Calculated properties

[r2SCAN meta-GGA] Pb2HgO2Br2 [C2/m]: ε_∞ (r2SCAN) = 5.46
[an independent-particle absorption spectrum (r²SCAN, shifted to HSE06's gap)] Zn6Ge3Se5S7 [Cm, no. 8]: birefringence at a wavelength of 589 nm = 0.049, 589 nm refractive index = 2.57, calculated absorption onset offset E_onset − E_g = 0.06 eV
[r²SCAN+rVV10] AgGaTeSe [Pna21, no. 33]: electron density-of-states effective mass = 0.09 mₑ, smallest principal value of the conduction-band effective mass tensor = 0.09 mₑ, maximum directional electron effective mass = 0.11 mₑ, energy separation to the next conduction band at the CBM = 0.95 eV, DOS effective mass m_d* for holes = 1.21 mₑ, m_h* along the lightest direction = 0.45 mₑ
[HSE06 hybrid DFT] BeTe [F-43m, no. 216]: calculated E_g^dir = 4.47 eV, calculated electronic band gap E_g with SOC included = 2.35 eV; vs observed: smallest direct gap 4.2 eV, band gap 2.8 eV (zinc blende, 300 K, indirect, optical reflection)
[r²SCAN, for the best-conducting or the mean polarisation] YHCl [R-3m, no. 166]: photon energy at which the interband ε_2 reaches 1 for the best-conducting or the mean polarization = 0.35 eV
[r²SCAN+rVV10] TeO2 [Pma2]: net magnetic moment μ = 0.00 μB/atom
[PBE0] B3AsP2 [R3m, no. 160]: atomic volume = 12.2 Å3/atom
[a calculation of effective masses (r²SCAN on HSE06's structure, without spin-orbit coupling)] Li8GeO6 [C2]: m_h* along the lightest direction = 1.80 mₑ, VB1–VB2 splitting at the VBM = 0.33 eV, minimum energy separation to the next conduction band for states near the CBM = 1.47 eV, minimum VB1–VB2 splitting over states near the VBM = 0.24 eV
[r2SCAN meta-GGA] La4Bi2O6(SO4)Se2 [P1, no. 1]: atomic volume = 18.5 Å3/atom
[phonons alone in r²SCAN, at 300 K] ScTiCN [R3m, no. 160]: electron λ_mfp (300 K, r2SCAN) = 10.4 nm
[r²SCAN+rVV10] cubic ZnIn2S4: frequency of the lowest Γ-point optical mode = 52 cm-1, highest phonon frequency = 363 cm-1
[r2SCAN meta-GGA] orthorhombic PbCl2: electronic part of the relative permittivity (ε_el) = 4.72; vs observed: electronic permittivity 4.5 (square of refractive index)